Simulation summary

compound; space group; functional; result
CaPbSO6; P312; HSE06; lowest q = 0 optical phonon frequency ν_opt (minus sign if imaginary) 79.71 cm⁻¹
In4As3Bi; P-43m; PET-OMAD-S (machine-learned potential); "aggregate compressional wave velocity VP 3.455 km s⁻¹; transverse sound velocity vt of the polycrystalline aggregate 1.804 km s⁻¹; ΘD (elastic) 192.4 K"
Hf3TaS6Se2; C2/m; r²SCAN+D3(BJ); average distance d_avg from Se to the 3 nearest atoms 2.642 Å
Rb2SiH6; Fm-3m; MACE-MPA-0 (machine-learned potential); bulk modulus 26 GPa